{"formula": "monoclinic Ge2SeS", "sg": "P2_1/m", "xc": "r2SCAN+rVV10", "bulk modulus [GPa]": 30}
{"formula": "Sc5O7", "sg": "C2/m", "xc": "r2SCAN meta-GGA", "bulk modulus [GPa]": 193}
{"formula": "monoclinic SiPN3", "sg": "P2_1", "xc": "r2SCAN meta-GGA", "bulk modulus [GPa]": 147}
{"formula": "monoclinic BaSr3Si4O12", "sg": "C2", "xc": "r2SCAN meta-GGA", "bulk modulus [GPa]": 92}
{"formula": "orthorhombic Mg8Pd2Pt", "sg": "Immm", "xc": "r2SCAN meta-GGA", "bulk modulus [GPa]": 71}
{"formula": "LiGeBO4", "sg": "I-4", "xc": "r2SCAN meta-GGA", "bulk modulus [GPa]": 98}
{"formula": "BeGeP2", "sg": "I-42d", "xc": "r2SCAN meta-GGA", "bulk modulus [GPa]": 91}
{"formula": "tetragonal Al2CS", "sg": "I-42d", "xc": "r2SCAN meta-GGA", "bulk modulus [GPa]": 121}